{"formula": "hydroxylated m-HfO2(-111) surface with terminal OH, bridging OH and H2O coverages of 2.3, 2.3 and 2.3 nm⁻²", "case": "surface Hf atom (bonded to 6 O, and to O of the adsorbate; 2.0 Å below the adsorbate-free surface's top heavy atom) beside intact adsorbed MoO2Cl2, coverage 0.76 per nm²", "xc": "PBEsol ΔSCF on r2SCAN+rVV10 geometries", "remark": "its lab check passed, but had no case like this; a bond of the surface opens; less sure for a transition metal in a compound", "Hf 4f7/2 CLS relative to the substrate component [eV]": 0.20}